Calculated properties

Task: estimate the PBEsol result for the (001) surface of CoVO4 [C2/m] (17.8 Å film).
Answer: valence band maximum below the vacuum level 5.77 eV